Computed values

Task: estimate the r2SCAN+rVV10 result for Ga2MgTe4 in I-4, no. 82.
Answer: density 5.01 g/cm³, energy above competing phases -5 meV/atom and cohesive energy 3.13 eV/atom

Task: estimate the r2SCAN meta-GGA result for beta-tricalcium dinitride.
Answer: density 2.72 g/cm³, energy above competing phases 17 meV/atom and cohesive energy 4.10 eV/atom
In the lab, Ca3N2 (hexagonal) shows a density of 2.63 g/cm³ (290 K).

Task: estimate the r2SCAN meta-GGA result for B2Rh5Sc2V in P4/mbm, no. 127.
Answer: density 8.49 g/cm³, energy above competing phases 38 meV/atom, cohesive energy 6.05 eV/atom and states at Fermi level 0.21 per eV per atom

Task: estimate the r2SCAN meta-GGA result for Bi2RhSr in Cmcm, no. 63.
Answer: density 8.78 g/cm³, energy above competing phases 40 meV/atom, cohesive energy 3.50 eV/atom and states at Fermi level 0.39 per eV per atom